Calculated properties

- the gas-phase protolysis WH2Cp2 + H2O2 → WH(OOH)Cp2 + H2: r2SCAN-D4//ωB97X-D3(BJ) (remark: the same calculation in ωB97M-V missed its lab check on activation energies) activation enthalpy at 298 K relative to the separated reactants on the singlet surface 171.7 kJ/mol
- Rh(acac)3 adsorbed on B-precovered Rh(211) (11.2 B/nm²), 1.78 nm² cell, acac: acetylacetonate: rev-vdW-DF2 (remark: the surface itself rearranges) net QTAIM charge on the adsorbate -0.75 e, work-function difference between the surface with and without the adsorbate -1.46 eV, harmonic ν_max of the adsorbate 3115 cm⁻¹
- entrance-channel complex of the gas-phase Hf(OH)2F2 + H2O → Hf(OH)3F + HF protolysis, singlet spin state: PBE0-D3(BJ)//ωB97X-D3(BJ) (remark: not checked against measurements) enthalpy at 298 K with respect to the infinitely separated reactants -57.3 kJ/mol
- MgAl2O4 spinel (Fd-3m), Ti on Al's site: G0W0 from r2SCAN + r2SCAN relaxation energies (remark: less sure for a partly filled d or f shell; the host's gap may be too narrow; not converged with the cell's size; not checked against measurements) (+1/0) level relative to the valence band maximum 4.74 eV